Calculated properties

calcium nitride Ca2N in #166, carbon dopant on a nitrogen site (CN), 8.33% C substitution / PBEsol / density of states within about 0.4 eV of the Fermi level: 0.343 states/eV per atom
hafnium niobium carbide HfNbC2 in #156 / r²SCAN / density of states within about 0.4 eV of the Fermi level: 0.433 states/eV per atom
chromium iron boride CrFeB4 in #187, manganese dopant on an iron site (MnFe), substituted fraction x = 1/4 / RPBE / density of states within about 0.4 eV of the Fermi level: 0.459 states/eV per atom / spin polarisation near the Fermi level: -0.20 % / net spin moment of the cell: 0.179 μB / largest spin moment on one atom: 0.049 μB
LiFeP in P4/nmm, neutral P vacancy, 24-atom cell / PBEsol / density of states within about 0.4 eV of the Fermi level: 0.540 states/eV per atom / spin polarisation near the Fermi level: -29.33 % / net spin moment of the cell: 5.572 μB / largest spin moment on one atom: 1.565 μB
manganese vanadium aluminum boride MnVAlB2 in #12 / LDA / density of states within about 0.4 eV of the Fermi level: 0.504 states/eV per atom
iron iodide FeI2 in #164, chromium dopant on an iron site (CrFe), substituted fraction x = 1/8 / rev-vdW-DF2 / density of states within about 0.4 eV of the Fermi level: 0.972 states/eV per atom / spin polarisation near the Fermi level: -18.28 % / net spin moment of the cell: 1.161 μB / largest spin moment on one atom: 3.332 μB
Sn2Ti2S4Te3Se, nanosheet / PW91 / density of states within about 0.4 eV of the Fermi level: 0.367 states/eV per atom
HfScCN in #160 / r²SCAN+rVV10 (remark: doubtful: the average over energy may be far from the value at the Fermi level itself, and can even change the other way) / density of states within about 0.4 eV of the Fermi level: 0.088 states/eV per atom
intermetallic Fe3CoPd4Ni4 in #25, manganese dopant on an iron site (MnFe) (next to 4 Co, 4 Ni and 4 Pd), 8.33% Mn substitution / PBEsol / density of states within about 0.4 eV of the Fermi level: 0.844 states/eV per atom / spin polarisation near the Fermi level: -54.96 % / net spin moment of the cell: 58.84 μB / largest spin moment on one atom: 3.262 μB
intermetallic Al3In in #166, neutral hydrogen interstitial (H_i), biaxially strained by -1.5% in the (111) plane, cell of 36 atoms / PBE+D3 / density of states within about 0.4 eV of the Fermi level: 0.423 states/eV per atom
Fe2CaPAs in #107 / r²SCAN / density of states within about 0.4 eV of the Fermi level: 0.489 states/eV per atom
1T-TiSe2 in #164, niobium dopant on a titanium site (NbTi), doped at 1 in 9, biaxially strained by -3.6% in the (0001) plane / GFN1-xTB (tight binding) (remark: doubtful: it relaxed to a cell whose proportions differ from the given one's by over 8%) / density of states within about 0.4 eV of the Fermi level: 0.854 states/eV per atom
intermetallic TaOs2Al in #225, zinc dopant on an aluminum site (ZnAl), substituted fraction x = 1/8 / PBEsol (remark: doubtful: the average over energy may be far from the value at the Fermi level itself, and can even change the other way) / density of states within about 0.4 eV of the Fermi level: 0.150 states/eV per atom
WNbS2Se2 in #156, antimony dopant on a selenium site (SbSe) (next to 3 Nb), 12.5% Sb substitution / GFN1-xTB (tight binding) / density of states within about 0.4 eV of the Fermi level: 0.573 states/eV per atom
Sc2TeSe in #156 / LDA / density of states within about 0.4 eV of the Fermi level: 0.592 states/eV per atom
intermetallic TaNb2MoAl12 in #47, neutral molybdenum-on-niobium antisite (MoNb), 32-site supercell / r²SCAN / density of states within about 0.4 eV of the Fermi level: 0.312 states/eV per atom